* KRhSe2 (space group R-3m, No. 166): PBEsol (remark: doubtful) mean electronic relative permittivity 12.65, mean lattice thermal conductivity at 300 K 5.239 W/(m K), lattice thermal conductivity across the c axis at 300 K 6.711 W/(m K), lattice thermal conductivity along the c axis at 300 K 2.295 W/(m K), mean lattice thermal conductivity at 300 K with a single isotope of each element 5.324 W/(m K), long-wavelength refractive index (mean over directions) 3.557
* CaS3 (space group Aea2, No. 41), (001) in-plane biaxial strain of -0.75%: GAM mean electronic relative permittivity 5.004, long-wavelength refractive index (mean over directions) 2.237
* anatase TiO2 (space group I41/amd): r2SCAN+D3(BJ)-ATM mean electronic relative permittivity 6.009, long-wavelength refractive index (mean over directions) 2.451, birefringence (extraordinary less ordinary index) -0.092 [measured: electronic permittivity = 6.25 (anatase, at 600 nm), refractive index = 2.534 (anatase, single crystal, at 589 nm, mean of principal indices), size of the birefringence = 0.0732 (anatase, at 589 nm, 298 K)]
* CsKScInCl6 (space group R3, No. 146): PBEsol mean electronic relative permittivity 3.445, long-wavelength refractive index (mean over directions) 1.856, birefringence (extraordinary less ordinary index) -0.030